Calculated properties

Task: estimate the r²SCAN+rVV10 result for the reaction SiH2(g) → SiH2* (addition to dangling bonds; one Si atom bonds to the bare site) at a bare C atom on 2×1-reconstructed diamond(001) surface, otherwise fully H-terminated (a neighbouring C bears H, 1.01 nm² cell) (remark: a structure isn't fully relaxed).
Answer: ZPE correction to the reaction energy, separated reactants → product 0.15 eV

Q: What does r²SCAN+rVV10 give for the reaction HCl(g) → Cl* + H* (dissociative adsorption; Cl goes to the In adatom and H to the In rest atom) at an adatom and the nearest rest atom (bare In and bare In) on clean InN(0001)-2×2 with In adatoms (1.30 nm² cell) (remark: its electronic state is in doubt; the path was followed in a higher electronic state)?
A: The Cl–In distance for the bond formed in the reaction, in the product is 2.36 Å and the H–In distance for the bond formed in the reaction, in the product is 1.86 Å.

Task: estimate the r2SCAN meta-GGA result for platinum diffusing by the vacancy mechanism in niobium(IV) carbide (No. 225) (on Nb's site, paired with a vacancy of Nb).
Answer: Bader charge of Pt in the lowest-energy configuration 0.44 e, magnetic moment of Pt in the lowest-energy state 0 μ_B, defect relaxation volume in the ground state -2.9 Å³ and minimum Pt-C distance in the ground state 2.17 Å

Q: What does GGA-PBEsol give for the band of the Hf-O stretch of OH bonded to Hf and In (mixed with the In-O stretch of OH bonded to Hf and In; one mode per cell) at the reacting site after the step O-HfCl3* + H2O → O-HfCl2(OH)* + HCl (earlier: HfCl4 binds at O-H and loses Cl as HCl) on a-InGaZnO$_{4}$ with 6.9 surface OH sites per nm² (1.2 nm² cell) (remark: one small patch, and a learned potential made the glass; other bonds also changed, which the equation doesn't show; the product may have lower forms)?
A: The average length of the bonds undergoing the stretching vibration is 2.163 Å.

Task: estimate the r²SCAN+rVV10 result for a wurtzite Ga$_{0.67}$Sc$_{0.33}$N(0001) film sandwiched between V-terminated VN(111) electrodes under short-circuit conditions (8 cation planes thick, ordered alloy with zigzag chains of the rarer cation, rock-salt VN strained to fit the film, single domain, at the interface that the polarization points away from) (remark: not checked against measurements; an interface reacted).
Answer: area-normalised count of contacts from film nitrogen to electrode vanadium 31.7 per nm², minimum distance between N in the film and V in the electrode 1.97 Å, ⟨d⟩ of N(film)–V(electrode) contacts 2.06 Å, area-normalised count of contacts from film gallium to electrode vanadium 14.1 per nm², minimum distance between Ga in the film and V in the electrode 2.49 Å and ⟨d⟩ of Ga(film)–V(electrode) contacts 2.75 Å

Task: estimate the rev-vdW-DF2//r²SCAN+rVV10 result for the reaction AlMe3 → AlMe2* + Me* (dissociative adsorption) on uncovered (10$\bar{1}$0) face of ZnO in the wurtzite structure (1.34 nm² cell) (remark: r2SCAN+rVV10 missed its lab check on barriers).
Answer: activation barrier relative to the adsorbed state 1.23 eV, transition-state energy relative to the separated reactants -0.92 eV, activation energy of the reverse reaction 0.04 eV and overall activation energy, largest rise from any state to a later one 1.23 eV

Q: What does harmonic transition-state theory on rev-vdW-DF2 give for WO$_{2}$Cl$_{2}$(ads) → WO$_{2}$Cl(ads) + Cl(ads) on Si-terminated tetragonal WSi$_{2}$(112), N(CH$_{3}$)$_{2}$-precovered at 4.0 nm⁻² (1.24 nm² cell) (remark: this method missed its lab check on clean surfaces' barriers; the saddle has no imaginary mode on a rigid slab; the surface itself rearranges; the layer rearranges into a higher form than its reference, and a lower one may exist; any barrier to entering the layer is left out; may be too fast, as any rise to the separated fragments isn't counted)?
A: The log10 γ (reaction probability per gas-phase collision with the surface, no blocking by the layer, 300 °C) is -0.6.

Q: What does HSE06 hybrid DFT give for interstitial Ir in monoclinic HfO2 (P21/c) (charge +2, spin 1/2, about Ci symmetry, nucleus: Hf with 7 O at 2.02 to 2.29 Å, 4.73 Å from the atom with the most spin, mean of 2 alike) (remark: hardly checked against measurements for such a metal; the isotropic part lacks core polarization)?
A: The isotropic hyperfine coupling constant of ¹⁷⁷Hf is 8.63 MHz and the dipolar ¹⁷⁷Hf hyperfine coupling constant T (A∥ = a$_{iso}$ + 2T) is 1.40 MHz.

Q: What does RPBE//r²SCAN+rVV10 give for the etch step (*Si)(*SiH)2SiCl + HF(g) → (*Si)(*SiH)SiClF + *SiH2 (HF breaking the Si-Si chain bond) on hydrogen-terminated silicon (110) with one Si-H bond per top-layer atom (1.25 nm² cell) (remark: not checked against measurements)?
A: The adsorption energy E$_{ads}$ before reaction (negative = exothermic) is -0.07 eV and the relative energy of the product (separated reactants = 0) is 0.79 eV.

Task: estimate the r2SCAN meta-GGA result for polar orthorhombic (Pca21) ZrO2 with Sr on 6.25% of the cation sites and compensating vacancies on 3.12% of the O sites ((001) film at 0% biaxial strain, one quasi-random Zr30Sr2O62 cell, lowest unconstrained path found for polarization reversal in 32 formula units) (remark: not checked against measurements).
Answer: switching barrier E$_{b}$ 29.2 meV per formula unit

Task: estimate the HSE06 hybrid DFT result for Hf on Al's site next to a vacancy of Al in θ-Al2O3 (C2/m) (charge +1, spin 3/2, on the Al site with 4 O at a mean 1.77 Å and the Al site with 4 O at a mean 1.77 Å, about Cs symmetry, nucleus: Al with 6 O at 1.87 to 2.00 Å, 1.89 Å from the atom with the most spin, mean of 2 alike) (remark: the ground state is unsure).
Answer: aluminum-27 nuclear quadrupole coupling eQV_zz/h 3.18 MHz, electric field gradient asymmetry parameter 0.43, Voronoi spin population of the atom -0.005 electrons, s-orbital spin population in the atom's PAW sphere -0.003 electrons, local p-channel spin population (PAW-sphere projection) -0.004 electrons and atomic d spin population ρ$_{d}$ (PAW sphere) -0.001 electrons

Task: estimate the r²SCAN+rVV10 result for an isolated N adatom on Mo(211) (remark: this method missed its lab check on barriers; the program warned about an electronic state; the slab's magnetism may be an artefact).
Answer: E$_{d}$ (hopping, second easiest direction) 1.110 eV

Q: What does HSE06 (partly with r²SCAN force constants) + T-matrix and Boltzmann transport give for a substitutional manganese impurity at the gallium site in monoclinic gallia (octahedral Ga site, neutral, 4 unpaired electrons, 1e20 defects/cm³) (remark: the same calculation in r2SCAN missed its lab check; leaves out scattering by the defect's spin or reorientation; the longest shear waves are probably too slow)?
A: The average inverse relaxation time for phonon-defect scattering at 1 THz (mass term only) is 0.0035 ns⁻¹.

Task: estimate the HSE06 hybrid DFT result for interstitial H (charge 0; as H on metal; nearest metals Zn at 1.7 Å, Zn at 1.7 Å, Zn at 2.6 Å, Zn at 2.8 Å and Zn at 2.9 Å) in non-crystalline In-Zn oxide of metal composition In:Zn = 1:5 (remark: not checked against measurements; a learned potential made the glass).
Answer: energy gained per defect on disproportionation into the two neighbouring charge states, positive if this form is never stable, hydride only at -1 2.00 eV

Q: What does r2SCAN meta-GGA give for a Ga atom (neighbours O at 1.81, 1.85 and 1.86 Å; H at 1.62 Å; nearest metal Ga at 2.95 Å; 1.62 Å from the defect) at an O vacancy holding two H (charge 0; as two H on metals; the missing O was bonded to 3 Ga and 1 Zn; nearest metals Ga at 1.7 Å, Ga at 2.0 Å, Ga at 2.4 Å, Zn at 2.7 Å and Ga at 3.5 Å) in non-crystalline In–Ga–Zn oxide with [In]:[Ga]:[Zn] = 1:4:1 (remark: such values missed their lab check; a learned potential made the glass)?
A: The ⁷¹Ga quadrupolar coupling constant C_Q is -16.8 MHz and the quadrupolar asymmetry parameter η$_{Q}$ is 0.70.

Task: estimate the r2SCAN meta-GGA result for an O atom (bonded to 1 W at 2.00 Å and 2 Zr at 2.09 to 2.12 Å; 3.4 Å from the defect's centre; 2.1 Å into the orthorhombic Hf0.5Zr0.5O2 from the electrode's outer plane that the polarization points towards) at C on O's site (in the electrode's outer plane that the polarization points towards) in a stack of W(001)/o-Hf$_{0.5}$Zr$_{0.5}$O$_{2}$/W(001) capacitor with an excess of 6.0 O/nm² (remark: one small model of the interface; the stack has a lower, rebuilt form; atoms move off their sites).
Answer: O Bader charge (ground state) -1.32 e and occupancy gain of the atom carrying the core hole (states within about ±1 eV of E$_{F}$) -0.02

Q: What does LAK on r²SCAN geometries give for a Zn atom (bonded to 4 O; 3.33 Å from the defect) at an O vacancy (charge +2; the missing O was bonded to 1 In, 1 Ga and 1 Zn; nearest metals In at 2.2 Å, Ga at 2.3 Å, Zn at 2.4 Å, Zn at 3.2 Å and Zn at 3.3 Å) in non-crystalline In–Ga–Zn oxide with [In]:[Ga]:[Zn] = 1:1:2 (remark: such values missed their lab check; a learned potential made the glass)?
A: The electric quadrupole interaction constant C_Q(⁶⁷Zn) is -12.9 MHz.

Q: What does rev-vdW-DF2 give for the reaction HI* → H* + I* on Ir(111) precovered with 1.9 hfac per nm² (1.61 nm² cell, hfac: hexafluoroacetylacetonate) (remark: this method missed its lab check on clean surfaces' barriers; the saddle is mainly another motion than the bond's breaking)?
A: The forward activation barrier from the adsorbed reactant is 0.06 eV and the activation energy of the reverse reaction from the separately adsorbed products is 1.65 eV.

Task: estimate the RPBE result for an N DB (backed by 2 Si) near the Si(110)/nitrided SiO$_{2}$ interface (0.3 Å into the amorphous SiO2 from interface 2, total charge 0, reaction: N-H + H′2 → N-H′ + HH′) (remark: one path at one site in one model; the same calculation in HSE06 missed its lab check).
Answer: energy of the reaction's starting structure, taking the isolated uncharged passivated site plus H$_{2}$ in vacuum as zero 0.63 eV, energy of the transition state with respect to a lone neutral passivated site and a free H$_{2}$ molecule 3.84 eV and E$_{FS}$ relative to isolated neutral passivated site + H$_{2}$(g) 0.63 eV

Q: What does PBEsol on HSE06 geometries give for As on Si's site next to F on C's site in 4H-SiC (P63mc) (4H polytype, charge +1, spin 1/2, on the hexagonal site of Si and the quasi-cubic site of C, about C1 symmetry, nucleus: Si with 4 C at 1.88 to 1.90 Å, 2.96 Å from the atom with the most spin) (remark: the isotropic part lacks core polarization)?
A: The ²⁹Si isotropic hyperfine coupling constant is -22.9 MHz and the axial component b of the ²⁹Si hyperfine tensor (A∥ = a + 2b) is -1.61 MHz.

Task: estimate the GGA-PBEsol result for the band of the Si-O stretch of OH bonded to Ga and Si (mixed with the Si-O stretch of OH bonded to Hf and Si; one mode per cell) at the reacting site after the step Ga-O-H* + HfCl4 → Ga-O-HfCl3* + HCl (earlier: GaMe3 binds at O-H and loses Me as CH4, then H2O replaces the grafted group's Me with OH, releasing CH4 (twice)) on α-cristobalite SiO2(101) with 4.9 single silanols per nm² (1.6 nm² cell) (remark: not checked against measurements; another conformer than in r2SCAN+rVV10; the product may have lower forms).
Answer: IR intensity per cell with the field normal to the surface 12 km/mol

Task: estimate the rev-vdW-DF2 result for HfCp(NMe2)3 adsorbed on bare θ-TaN(0001), ending in Ta (coverage 1.12 per nm², intact) (remark: partly dissociated, with a bond stretched by over 18%; the surface is metastable, as it has a lower form).
Answer: shortest Hf_ads–Ta_surf bond distance 2.97 Å

Task: estimate the r2SCAN meta-GGA result for an O atom (bonded to 1 In and 2 Ga; to 2 In and 1 Ga without the defect; 2.46 Å from the defect) at an O vacancy with one H 3.7 Å away (charge -1; as H on metal; the missing O was bonded to 2 In and 1 Ga; the metals nearest to the vacant site are In at 2.0 Å, In at 2.0 Å, In at 3.4 Å, In at 3.4 Å and In at 3.5 Å) in non-crystalline In-Ga oxide of metal composition In:Ga = 3:1 (remark: not checked against measurements; a learned potential made the glass; metals trap two of the electrons, and in HSE06 such forms are almost never as stable as charge +1; without the cell's charged background, about 0.2 eV higher per unit of positive charge; with the core hole its sign may differ).
Answer: O 1s XPS binding energy shift (initial-state approximation) referenced to the mean of all O sites in the defect-free film -0.41 eV and initial-state oxygen 1s core-electron binding energy minus that of the same atom without the defect -0.66 eV

Q: What does rev-vdW-DF2 give for an ordered monolayer of the thiol C6H6S (R-SH → RS* + ½ H2, R = phenyl) on bare NiAl(110) (4.33 molecules per nm², 2 per cell) (remark: not checked against measurements)?
A: The per-molecule reaction energy ΔE$_{r}$ (from the uncoated surface and gaseous reactant, ΔE$_{r}$ < 0 favorable) is -1.41 eV, the monolayer formation energy per unit area from the uncoated surface and the gas (negative if favourable) is -6.1 eV/nm² and the work function of the bare surface is 4.92 eV.

Task: estimate the r2SCAN meta-GGA result for an O atom (bonded to 1 In and 2 Ga; 3.02 Å from the defect) at interstitial H (charge -1; as H on metal; nearest metals Ga at 1.6 Å, Ga at 2.3 Å, Ga at 2.4 Å, Ga at 2.8 Å and Ga at 3.0 Å) in non-crystalline In-Ga oxide of metal composition In:Ga = 1:5 (remark: such values missed their lab check; a learned potential made the glass; usually not the lowest form at this charge).
Answer: ¹⁷O QCC (C_Q) 4.57 MHz and quadrupolar asymmetry parameter η$_{Q}$ 0.59

Q: What does transition-state theory with Eckart tunneling on ωB97M-V//ωB97X-D3(BJ) give for the reaction of WO$_{2}$ClI with HI to form WO$_{2}$I$_{2}$ and HCl in the gas phase (remark: this method missed its lab check on rates)?
A: The common logarithm of the high-pressure limiting rate coefficient in cm³ molecule⁻¹ s⁻¹ at 100 °C is -23.6, the common logarithm of the high-pressure limiting rate coefficient in cm³ molecule⁻¹ s⁻¹ at 200 °C is -21.5, the common logarithm of the high-pressure limiting rate coefficient in cm³ molecule⁻¹ s⁻¹ at 300 °C is -20.1 and the common logarithm of the high-pressure limiting rate coefficient in cm³ molecule⁻¹ s⁻¹ at 400 °C is -19.1.

Task: estimate the ωB97X-D3(BJ) result for gaseous SnH3(hmds) (name: (bis(trimethylsilyl)amido)trihydridotin).
Answer: tin–hydrogen distance (centre to ligand) 1.703 Å, interatomic distance d(Sn-N) 2.025 Å, minimum bond angle θ(H–Sn–H) 109 °, ∠(H–Sn–H)_max 111 °, min ∠H-Sn-N 108 ° and largest H–Sn–N bond angle 109 °

Q: What does HSE06 on r²SCAN geometries give for Zn-site Cu in the core of the 30° Zn-core Shockley partial in zinc monoselenide (No. 216) (Burgers vector 1/6⟨112⟩, line along ⟨110⟩, glide plane (111), core structure: glide set, unreconstructed, one defect per 16.0 Å of line) (remark: the same calculation in r2SCAN missed its lab check in Si; includes the potential of a charged line, which depends on the cell)?
A: The defect–dislocation binding energy for q = -1, positive for attraction is 0.91 eV.

Q: What does r2SCAN meta-GGA give for an interstitial Sn in organosilicate glass (SiCOH), CH3/Si = 1/3 (charge 0, mean over cells) (remark: not checked against measurements; the glass is a bond-switching model; an electronic state is unsure)?
A: The energy barrier to migrate 10 Å from the most stable site is 2.09 eV.

Q: What does PBE0-D3(BJ)//ωB97X-D3(BJ) give for the gas-phase reaction Hf(N(CH3)2)3Cp + Si(NH2)4 → Hf(N(CH3)2)2(NH2)Cp + Si(NH2)3(N(CH3)2) (second reactant: a molecular model of an amino group; surface modeled: silicon nitride) (remark: not checked against measurements)?
A: The heat of reaction ΔH at 298 K is 2.6 kJ mol⁻¹.

Q: What does G0W0@ωB97X-D3(BJ)//ωB97X-D3(BJ) give for gaseous SeH (name: selenium monohydride) (remark: not checked against measurements)?
A: The ionisation energy of occupied level 1, counted from the highest, degenerate levels grouped is 9.6 eV, the ionisation energy of occupied level 2, counted from the highest, degenerate levels grouped is 10.0 eV, the ionisation energy of occupied level 3, counted from the highest, degenerate levels grouped is 11.3 eV, the ionisation energy of occupied level 4, counted from the highest, degenerate levels grouped is 13.6 eV, the ionisation energy of occupied level 5, counted from the highest, degenerate levels grouped is 14.0 eV and the ionisation energy of occupied level 6, counted from the highest, degenerate levels grouped is 21.9 eV.

Task: estimate the HSE06 ΔSCF on r²SCAN geometries result for N on P's site next to a vacancy of P in zinc-blende InP (F-43m) (charge +1, atom: N with 4 In at 2.18 to 2.28 Å, part of the defect) (remark: such values missed their lab check; one k-point can split like atoms by about 0.3 eV).
Answer: N 1s XPS chemical shift vs. N on the P site (q = 0) 0.38 eV